formula  space group  theory  formation energy [eV/atom]
Al4PSb2As  Cm  PBE  -0.32